Calculated properties

Within r2SCAN+rVV10, a free-standing (100) film of 6 cation layers cut from body-centred tetragonal (P42/mnm) AlN (indexed on a 5.3 × 5.3 × 3.1 Å cell, 2×1 cell, with 3 H2O taken up on each face per 33 Å² cell) (remark: not checked against measurements) is found to have a Δd_1,2/d_bulk (cation layers counted from the surface, average of both surfaces) of 0.4 %, a Δd_2,3/d_bulk (cation layers counted from the surface, average of both surfaces) of -0.3 % and a Δd_3,4/d_bulk (cation layers counted from the surface, average of both surfaces) of -0.1 %.

a slab model of the antipolar orthorhombic Pbca Hf0.5Zr0.5O2 (100) surface (free-standing, 6 cation layers) (indices based on a 10.0 × 5.2 × 5.1 Å unit cell, alternating Hf/Zr layers, 1 extra O (peroxo) per 27 Å² on each side) was studied in r2SCAN+rVV10 (remark: not checked against measurements), where its Δd_1,2/d_bulk (cation layers counted from the surface, average of both surfaces) equals 10.4 %, its Δd_2,3/d_bulk (cation layers counted from the surface, average of both surfaces) equals -0.3 % and its Δd_3,4/d_bulk (cation layers counted from the surface, average of both surfaces) equals 0.6 %.

Within r2SCAN+rVV10, a polar o-phase (Pca21) ZrO2 (101) film with 8 layers of metal ions and vacuum on both sides (polar axis c, 1 × (3 O replaced by 2 N) per face per 37 Å² cell, faces labeled by the as-cut polarization) (remark: not checked against measurements; the film left that phase as it relaxed, and what it became depends on the search) is found to have an expansion (+) or contraction (−) of the 1–2 cation layer spacing relative to bulk (numbering starts at the face the polarization points toward) of -18.7 %, an expansion (+) or contraction (−) of the 2–3 cation layer spacing relative to bulk (numbering starts at the face the polarization points toward) of 6.2 %, an expansion (+) or contraction (−) of the 3–4 cation layer spacing relative to bulk (numbering starts at the face the polarization points toward) of 5.3 %, an expansion (+) or contraction (−) of the 4–5 cation layer spacing relative to bulk (numbering starts at the face the polarization points toward) of 5.5 %, an expansion (+) or contraction (−) of the 5–6 cation layer spacing relative to bulk (numbering starts at the face the polarization points toward) of 5.3 % and an expansion (+) or contraction (−) of the 6–7 cation layer spacing relative to bulk (numbering starts at the face the polarization points toward) of 6.3 %.

Within r2SCAN+rVV10, an unsupported (01-11) film of hexagonal (P-3m1) La2O3, 6 cation layers thick (2 F for each of 3 O removed from each face per 55 Å² cell, 2×1, Miller indices referred to a 3.9 × 3.9 × 6.1 Å cell) (remark: not checked against measurements) is found to have a Δd_1,2/d_bulk (cation layers counted from the surface, average of both surfaces) of 2.8 %, a Δd_2,3/d_bulk (cation layers counted from the surface, average of both surfaces) of 1.8 % and a Δd_3,4/d_bulk (cation layers counted from the surface, average of both surfaces) of -0.3 %.

Within r2SCAN+rVV10, a wurtzite ZnO (0001) slab model (space group P63mc, 6 cation layers, no substrate) ((2×2) cell, OH⁻(ads) on the (+) face, H⁺(ads) on the (−) face, 1 of each per 36 Å²) (remark: not checked against measurements) is found to have an expansion (+) or contraction (−) of the 1–2 cation layer spacing relative to bulk (numbering starts at the face the polarization points toward) of -3.1 %, an expansion (+) or contraction (−) of the 2–3 cation layer spacing relative to bulk (numbering starts at the face the polarization points toward) of -2.2 %, an expansion (+) or contraction (−) of the 3–4 cation layer spacing relative to bulk (numbering starts at the face the polarization points toward) of -1.9 %, an expansion (+) or contraction (−) of the 4–5 cation layer spacing relative to bulk (numbering starts at the face the polarization points toward) of -1.9 % and an expansion (+) or contraction (−) of the 5–6 cation layer spacing relative to bulk (numbering starts at the face the polarization points toward) of -1.6 %.